Computed values

crystal & space group & theory & bulk elastic modulus [GPa] \\
\hline
magnesium bismuth hafnium oxide (MgBi$_2$HfO$_6$) & R3 & DFT (PBEsol) & 102 \\